## ZnMe2 adsorbed on Ru(0001), with a quarter layer of O in hcp hollows (2×2), coverage 0.99 per nm², reacted: split into ZnCH3 (on Ru) and CH3 (on Ru), 1 Zn-C bond opened
rev-vdW-DF2 results
remark: not checked against measurements; other products may be lower
reactive adsorption energy from the gas (negative if exothermic): -1.63 eV

## benzaldehyde adsorbed on amorphous SiO2 with 4.1 Si-CH3 per nm², coverage 0.69 per nm², reacted: C8H9O (with CH3 from the surface, on Si)
HSE06-D3//r2SCAN+rVV10 results
remark: not checked against measurements; one small patch, and a learned potential made the glass; other products may be lower
reactive adsorption energy from the gas (negative if exothermic): -1.97 eV

## SiH3(NiPr2) on a TiN(111) slab whose next N layer is fully exchanged for O, coverage 1.08 per nm², reacted: its Si on 1 O, rearranged, and in the adsorbate 1 Si-H bond opened and 1 N-H bond formed
r2SCAN+rVV10 results
remark: not checked against measurements; an idealized termination; other products may be lower
reactive adsorption energy from the gas (negative if exothermic): -1.91 eV

## atomic H adsorbed on Si(111), with one H on each top Si atom, coverage 0.87 per nm², reacted: H2 (with H from the surface, unbound)
ωB97M-V//r2SCAN+rVV10 results
remark: not checked against measurements; other products may be lower
reactive adsorption energy from the gas (negative if exothermic): -1.03 eV

## Me3Al on the unpassivated Ni(100) surface, coverage 1.04 per nm², reacted: split into AlCH3 (on Ni) and 2 × CH3 (on Ni), 2 Al-C bonds opened
vdW-DF2 results
remark: the same calculation in r2SCAN+rVV10 missed its lab check; counts from the monomer, though the vapour can be largely dimers; other products may be lower
reactive adsorption energy from the gas (negative if exothermic): -0.88 eV

## HfBr4 adsorbed at the a-Si3N4 surface with 4.3 nm⁻² NH2 and 4.3 nm⁻² NH, coverage 0.86 per nm², reacted: split into HfBr3 (on N) and Br (on Si), 1 Br-Hf bond opened
r2SCAN+rVV10 results
remark: not checked against measurements; one small patch, and a learned potential made the glass; the surface is metastable, as it has a lower form; other products may be lower
reactive adsorption energy from the gas (negative if exothermic): -2.29 eV

## HCl on an amorphous Al2O3 film surface with [OH] = 7.2 nm⁻², coverage 0.90 per nm², reacted: split into Cl (on Al) and H (on O), 1 Cl-H bond opened
RPBE-D3//r2SCAN+rVV10 results
remark: not checked against measurements; one small patch, and a learned potential made the glass; the surface is metastable, as it has a lower form; other products may be lower
reactive adsorption energy from the gas (negative if exothermic): -1.24 eV

## SiH2Cl2 adsorption complex on clean Ti(0001), coverage 0.84 per nm², reacted: split into SiH (on Ti), H (on Ti) and 2 × Cl (on Ti), 1 Si-H and 2 Si-Cl bonds opened
r2SCAN+rVV10 results
remark: this method missed its lab check; the slab's magnetism is unchecked; the slab's magnetism is probably much exaggerated
reactive adsorption energy from the gas (negative if exothermic): -6.51 eV

## GeCl4 on the hydroxylated (-111) facet of monoclinic-phase HfO2 bearing both terminal (2.3 nm⁻²) and bridging (2.3 nm⁻²) OH, coverage 0.76 per nm², reacted: split into GeCl3 (on Hf and O) and Cl (on Hf), 1 Ge-Cl bond opened
RPBE-D3//r2SCAN+rVV10 results
remark: not checked against measurements; other products may be lower
reactive adsorption energy from the gas (negative if exothermic): -1.15 eV

## SiMe3F adsorbed on hydroxylated monoclinic ZrO2(-111), with 4.5 bridging OH per nm², coverage 0.75 per nm², reacted: split into SiC3H9 (on O) and F (on Zr), 1 Si-F bond opened
HSE06-D3//r2SCAN+rVV10 results
remark: not checked against measurements; other products may be lower
reactive adsorption energy from the gas (negative if exothermic): -1.46 eV

## Si2H6 on clean Si0.5Ge0.5(100)-p(2×2) with buckled dimers, coverage 0.82 per nm², reacted: split into SiH3 (on Si) and SiH3 (on Ge), 1 Si-Si bond opened
rev-vdW-DF2//r2SCAN+rVV10 results
remark: the same calculation in r2SCAN+rVV10 missed its lab check; one random arrangement of the alloy; other products may be lower
reactive adsorption energy from the gas (negative if exothermic): -1.89 eV

## Ta(NtBu)(NEt2)3 adsorbed on hydroxylated anatase TiO2(001), with 4.7 terminal OH per nm², coverage 0.39 per nm², reacted: TaC16H40N4 (with H from the surface, unbound)
ωB97M-V//r2SCAN+rVV10 results
remark: not checked against measurements; the real surface's reconstruction is left out; other products may be lower
reactive adsorption energy from the gas (negative if exothermic): -2.03 eV

## Ga(NMe2)3 adsorbed on hydroxylated β-Ga2O3(010), with 5.8 terminal OH and 5.8 bridging OH per nm², coverage 0.73 per nm², reacted: GaC6H19N3 (with H from the surface, on Ga and O)
ωB97M-V//r2SCAN+rVV10 results
remark: not checked against measurements; counts from the monomer, though the vapour can be largely dimers; other products may be lower
reactive adsorption energy from the gas (negative if exothermic): -2.61 eV

## acetic acid adsorbed on bare rutile SnO2(110), coverage 0.78 per nm², reacted: split into C2H3O2 (on Sn) and H (on O), 1 O-H bond opened
r2SCAN+rVV10 results
remark: depends on the slab's thickness; other products may be lower
reactive adsorption energy from the gas (negative if exothermic): -3.18 eV

## HCl adsorbed on AlN(0001), F-terminated at θ = 3/4 with respect to top Al, coverage 1.00 per nm², reacted: split into Cl (on Al) and H (on F), 1 Cl-H bond opened
RPBE-D3//r2SCAN+rVV10 results
remark: not checked against measurements; the slab has an unscreened polarization field; other products may be lower
reactive adsorption energy from the gas (negative if exothermic): -1.13 eV

## Ga2Cl6 adsorption complex on clean Cu(111), coverage 1.14 per nm², reacted: split into Ga2Cl3 (on Cu) and 3 × Cl (on Cu), 4 Ga-Cl bonds opened
r2SCAN+rVV10 results
remark: this method missed its lab check; other products may be lower
reactive adsorption energy from the gas (negative if exothermic): -3.65 eV